When a neutral Zr monovacancy in ordered Hf0.6Zr0.4N in R-3m (relative to the pure elements, supercell of 30 atoms) is calculated with AM05 (remark: doubtful: it includes the strain energy of another functional's geometry), the defect formation energy is 3.44 eV.
When a neutral O monovacancy (site 4 of 6) in MgZn5O6 in P3m1 (relative to the pure elements, supercell of 36 atoms) is calculated with DFT (r2SCAN) (remark: doubtful: it includes the strain energy of another functional's geometry), the defect formation energy is 4.18 eV.
When a neutral Ba vacancy in matlockite-type BaFCl in P4/nmm (24-atom cell, from the pure elements) is calculated with DFT-PBEsol, the defect formation energy is 11.41 eV.
We ran MACE-MPA-0+D3(BJ) (machine-learned potential) on a neutral O monovacancy (next to 2 Sn and 1 Zr) in ZrSn2GeO8 in I-4 (relative to the pure elements, supercell of 24 atoms) and found that its defect formation energy is 3.55 eV.
We ran DFT-PBEsol on the neutral P self-interstitial in gallium phosphide in C2/m ((11-20) biaxial strain ε = -1%, 36-atom cell, Ga-rich limit) and found that its defect formation energy is 3.49 eV.
We ran PET-OMat-S (machine-learned potential) on a neutral Si monovacancy (site 1 of 7) in ordered Sn0.125Si0.875C in Pm (relative to the pure elements, supercell of 32 atoms) and found that its defect formation energy is 7.03 eV.
We ran SevenNet-l3i5 (machine-learned potential) on the neutral Cu self-interstitial in Al2Cu in P-3m1 (Al-rich limit, 27-atom supercell under +2% (0001) biaxial strain ({111} of the parent cubic lattice)) and found that its defect formation energy is 1.45 eV.
We ran MACE-MPA-0 (machine-learned potential) on a neutral Sb interstitial in GaAl4Sb5 in Imm2 (30-atom cell, from the pure elements) and found that its defect formation energy is 2.52 eV.
We ran DFT-PBEsol on a neutral In-on-Ga antisite defect (site 2 of 2) in InGa2P3 in P6_3mc (relative to the pure elements, supercell of 36 atoms) and found that its defect formation energy is 0.37 eV.
When a neutral Ti monovacancy in ordered Zr0.5Ti0.5N in R-3m (relative to the pure elements, supercell of 28 atoms) is calculated with DFT-PBE, the defect formation energy is 2.87 eV.
We ran MACE-MPA-0+D3(BJ) (machine-learned potential) on a neutral As monovacancy (site 1 of 2) in Mg6As2BiSb in C2 (relative to the pure elements, supercell of 30 atoms) and found that its defect formation energy is 2.75 eV.
When a neutral O monovacancy (next to 2 Ge) in GeSiN2O in Cm (relative to the pure elements, supercell of 30 atoms) is calculated with SevenNet-0 (machine-learned potential), the defect formation energy is 3.67 eV.